Within HSE06-D3//r2SCAN+rVV10, iPrOH adsorbed on amorphous Si3N4 with 4.3 NH2 and 4.3 NH per nm² (coverage 0.86 per nm², intact) (remark: not checked against measurements; one small patch, and a learned potential made the glass; the surface is metastable, as it has a lower form) is found to have an adsorption energy, negative when adsorption is favourable of -0.87 eV.
Within LDA, polar Pca2₁ Hf0.5Zr0.5O2 containing La on 6.25% of cation sites together with compensating O-site vacancies on 1.56% of O sites ((001) film at +1% biaxial strain, one quasi-random Hf15Zr15La2O63 cell, uniform polarization reversal through the tetragonal structure) (remark: not checked against measurements; the tetragonal structure is no minimum here, so the path may pass by others) is found to have a transition-state energy for polarization switching, relative to the initial polar state of 56.0 meV per formula unit, an energy difference between the reversed and initial states at fixed dopant positions of 36.3 meV per formula unit and a ½ΔP on switching, c-axis component of 46.5 μC/cm².
A C atom (in C4F3; bonded to C, and to 2 Ru and Al of the surface) of reacted hexafluorobutadiene (split into 3 × F (on Al and Ru) and C4F3 (on Al and Ru)) on pristine RuAl(110) (coverage 1.00 per nm²) was studied in r2SCAN+rVV10 (remark: other products may be lower), where its bond distance R(C–C) equals 1.40 Å, its distance from C to the nearest surface Ru atom equals 1.88 Å, its d_max(C–Ru_surf) equals 2.12 Å, its carbon–aluminum bond distance to the surface equals 2.13 Å and its vertical offset Δz from the highest non-H atom of the pre-adsorption surface equals 1.3 Å.
Within binary-encounter-Bethe (BEB) theory on Hartree-Fock orbitals with an ωB97M-V threshold, gaseous WF6 (name: tungsten hexafluoride) (remark: not checked against measurements; Hartree-Fock's electronic state may differ from DFT's) is found to have an electron-impact ionisation rate coefficient for Maxwellian electrons at kT = 2 eV of 7.6e-18 m³/s, an electron-impact ionisation rate coefficient for Maxwellian electrons at kT = 3 eV of 1.7e-16 m³/s, an electron-impact ionisation rate coefficient for Maxwellian electrons at kT = 5 eV of 2.7e-15 m³/s and an electron-impact ionisation rate coefficient for Maxwellian electrons at kT = 10 eV of 2.7e-14 m³/s.
Within PBE0-D3(BJ)//ωB97X-D3(BJ), the gas-phase dissociative ionization e⁻ + W(NtBu)2(NMe2)2 → W(NtBu)(NMe2)2 + NtBu⁺ (rearranged) + 2 e⁻ (remark: not checked against measurements) is found to have a 0 K thermochemical limit for the reaction of 11.33 eV.
Within LAK with a full core hole on r2SCAN geometries, an O atom (neighbours In at 2.09 Å (which has 4 O), In at 2.15 Å (5 O), In at 2.21 Å (5 O), In at 2.44 Å (6 O); 1.77 Å from the defect) at an O vacancy (charge +2; the missing O was bonded to 4 In; nearest metals In at 1.7 Å, In at 2.1 Å, In at 2.3 Å, In at 2.5 Å and Zn at 3.2 Å) in a-InGaZnO (In:Ga:Zn = 5:1:6) (1 eV broadening, energy scale calibrated to ZnO's measured peak) (remark: such values missed their lab check; a learned potential made the glass; includes a lasting rearrangement of the glass) is found to have an oxygen K-edge XAS onset (0.25 Mb cross-section threshold) of 531.17 eV, an O K-edge XAS centroid (528–548 eV) of 538.24 eV, an O K-edge NEXAFS peak position (1st of 4) of 532.7 eV, an E_peak (O K-edge XAS, 2nd of 4 peaks) of 537.5 eV, an O K-edge XANES peak position (peak 3 of 4) of 539.9 eV and a photon energy of the 4th of 4 absorption maxima at the oxygen K edge of 544.1 eV.
Within r2SCAN+rVV10, ReO3Me adsorbed on α-cristobalite SiO2(101) with 4.9 single silanols per nm² (coverage 0.61 per nm², intact) (remark: this method missed its lab check) is found to have an adsorption energy, negative when adsorption is favourable of -0.70 eV.
gaseous [NiBr2]2 was studied in PBE0-D3(BJ) (remark: a ground state's spin is unsure), where its μ equals 0.01 D, its energy of the highest occupied molecular orbital equals -8.33 eV, its calculated E_gap (HOMO-LUMO) equals 4.04 eV, its zero-point energy (ZPE) equals 11.0 kJ/mol, its standard-state entropy at 298 K equals 460 J/(mol K) and its harmonic ν̃ of the most intense IR band equals 339 cm-1.
Ru on Ir's site in IrO2 (P42/mnm) was studied in RPBE on r2SCAN geometries (remark: not checked against measurements), where its solution energy of Ru relative to bulk Ru and bulk Ir equals -0.82 eV.
the tetragonal (P42/nmc) phase of HfO2 doped with Sc on 6.25% of cation sites, with 1.56% of the O sites vacant for charge compensation (clamped to the polar phase's (001) plane at -2% biaxial strain, in its own lowest orientation, one quasi-random Hf30Sc2O63 cell) was studied in r2SCAN+rVV10 (remark: not checked against measurements), where its ε_∞ (mean) equals 4.77.
Within ωB97M-V//ωB97X-D3(BJ), the gas-phase adduct of RhF6 with N2H4 preceding protonolysis to Rh(NH2NH)F5 and HF (quartet) (remark: not checked against measurements) is found to have a relative enthalpy at 298 K (vs. separated reactants) of -347.0 kJ/mol.
Within RPBE, an isolated Mo adatom on O-terminated TiN(111) (a full O monolayer in place of the next N layer) (remark: the same calculation in r2SCAN+rVV10 missed its lab check on metal adatoms; an idealized termination) is found to have an adsorption energy relative to the free atom (negative = bound) of -2.508 eV.